Simulation summary

formula	functional	shortest adsorbate-to-substrate C–Ir bond distance [Å]	C–C bond length in the adsorbate [Å]	C–O bond distance in the adsorbate [Å]	O–H bond distance in the adsorbate [Å]
Ir(100) with adsorbed CCOH	rev-vdW-DF2	1.98	1.43	1.34	0.98